Simulation summary

compound, system, functional, result
clean (110) surface of aluminum, "recoil ejection of Al from the surface, kick along the outward normal to the Al atom, which has 11 Al-Al bonds to the surface and lies 1.28 Å below the highest atom, 0.90 nm² cell at 0 K, one trajectory after a recoil of 5.462 eV", r2SCAN molecular dynamics, magnetic moment within the Al's atomic spheres (at 65.33 fs) 0.00 μB; magnetic moment within the Al's atomic spheres (at 75.57 fs) 0.00 μB; magnetic moment within the Al's atomic spheres (at 89.58 fs) 0.00 μB; magnetic moment within the Al's atomic spheres (at 106.39 fs) 0.00 μB; magnetic moment within the Al's atomic spheres (at 123.64 fs) 0.00 μB
fluorinated Al₂O₃(0001) (α phase) with 5.1 terminal and 5.1 bridging F atoms/nm², "recoil ejection of Al from the surface, kick along the outward normal to the Al atom, which has 5 Al-O and 1 Al-F bonds to the surface and lies 3.24 Å below the highest atom, 1.37 nm² cell at 0 K, one trajectory after a recoil of 24.94 eV", r2SCAN molecular dynamics, magnetic moment within the Al's atomic spheres (at 4.1 fs) 0.00 μB; magnetic moment within the Al's atomic spheres (at 8.49 fs) 0.00 μB; magnetic moment within the Al's atomic spheres (at 12.35 fs) 0.00 μB; magnetic moment within the Al's atomic spheres (at 17.22 fs) 0.00 μB; magnetic moment within the Al's atomic spheres (at 21.62 fs) 0.00 μB; magnetic moment within the Al's atomic spheres (at 27.46 fs) 0.31 μB